DFT results

Ir5Ni (space group P4/mmm), (110)-plane biaxial strain: +2%, cell clamped out of plane | r2SCAN (remark: without LO-TO splitting) | highest phonon wavenumber at q = 0 (without LO–TO splitting): 219 cm⁻¹
Pb3CdTe4 (space group Pmmm), (001)-plane biaxial strain: -2% | GFN1-xTB (tight binding) (remark: without LO-TO splitting) | highest phonon wavenumber at q = 0 (without LO–TO splitting): 156 cm⁻¹
CrO (space group P42/mmc) | rev-vdW-DF2 (remark: not the ground state; without LO-TO splitting) | highest phonon wavenumber at q = 0 (without LO–TO splitting): 627 cm⁻¹
MnPd2Pt (space group P4/mmm) | MACE-MPA-0 (machine-learned potential) (remark: without LO-TO splitting) | highest phonon wavenumber at q = 0 (without LO–TO splitting): 193 cm⁻¹
Mo2CuAl (space group P4/mmm) | EAM (force field) (remark: without LO-TO splitting) | highest phonon wavenumber at q = 0 (without LO–TO splitting): 264 cm⁻¹
NiCuIn4 (space group I422) | PBEsol (remark: without LO-TO splitting) | highest phonon wavenumber at q = 0 (without LO–TO splitting): 192 cm⁻¹
Pb2CdS2Se (space group P3m1) | r2SCAN (remark: without LO-TO splitting) | highest phonon wavenumber at q = 0 (without LO–TO splitting): 239 cm⁻¹
NbAu (space group Pmma) | HSE06 (remark: without LO-TO splitting) | highest phonon wavenumber at q = 0 (without LO–TO splitting): 199 cm⁻¹
In2Ga3As4Sb (space group R3m) | GFN1-xTB (tight binding) (remark: without LO-TO splitting) | highest phonon wavenumber at q = 0 (without LO–TO splitting): 256 cm⁻¹
CoN (space group F-43m) | PBEsol (remark: without LO-TO splitting) | highest phonon wavenumber at q = 0 (without LO–TO splitting): 644 cm⁻¹
BaSrCrTaO6 (space group F-43m), external pressure of 8 GPa | HSE06 (remark: not the ground state; without LO-TO splitting) | highest phonon wavenumber at q = 0 (without LO–TO splitting): 895 cm⁻¹
CaIn2SnO6 (space group R3) | r2SCAN (remark: without LO-TO splitting) | highest phonon wavenumber at q = 0 (without LO–TO splitting): 617 cm⁻¹
RuRh2Pt (space group I-4m2), +1.5% strain along [001], no Poisson relaxation | PBEsol (remark: without LO-TO splitting) | highest phonon wavenumber at q = 0 (without LO–TO splitting): 210 cm⁻¹
TaSi5C4Ge2 (space group P3m1) | r2SCAN (remark: without LO-TO splitting) | highest phonon wavenumber at q = 0 (without LO–TO splitting): 839 cm⁻¹
NbPtCu (space group P-6m2) | HSE06 (remark: without LO-TO splitting) | highest phonon wavenumber at q = 0 (without LO–TO splitting): 244 cm⁻¹
Hg2BrI (space group P42cm) | r²SCAN+D3(BJ) (remark: without LO-TO splitting) | highest phonon wavenumber at q = 0 (without LO–TO splitting): 142 cm⁻¹